Simulation summary

| Crystal | Symmetry | Case | Method | Remark | Isotropic part of the ²⁹Si hyperfine tensor [MHz] | ²⁹Si anisotropic HFCC A_aniso (A∥ = A_iso + 2A_aniso) [MHz] |
|---|---|---|---|---|---|---|
| 4H-CSi | - | chromium substituting for silicon, 4H polytype, charge -1, spin 3/2, on the quasi-cubic site of Si, about Cs symmetry, nucleus: Si with 4 C at 1.85 to 1.91 Å, 3.12 Å from the atom with the most spin, mean of 2 alike | PBEsol on HSE06 geometries | the isotropic part lacks core polarization | -10.9 | -0.63 |
| Si | - | germanium-hydrogen pair (Ge_Si–H_i), charge 0, spin 1/2, about C3v symmetry, nucleus: Si with 4 Si at 2.35 to 2.36 Å, 5.75 Å from the atom with the most spin, mean of 3 alike | HSE06 hybrid DFT | this charge is never the stable one; probably depends on the cell's size; the isotropic part lacks core polarization | -8.58 | -0.24 |
| alpha-quartz O2Si | P3221 | carbon-hydrogen pair (C_Si–H_i), charge 0, spin 1/2, about C1 symmetry, nucleus: Si with 4 O at 1.60 to 1.65 Å, 2.67 Å from the atom with the most spin | DD-PBE0 on HSE06 geometries | this charge is never the stable one; the isotropic part lacks core polarization | -14.0 | -1.83 |
| β-N4Si3 | - | hafnium substituting for silicon, charge -1, spin 1/2, about Cs symmetry, nucleus: Si with 4 N at 1.65 to 1.75 Å, 3.06 Å from the atom with the most spin, mean of 2 alike | PBEsol on HSE06 geometries | the isotropic part lacks core polarization | -66.7 | -2.99 |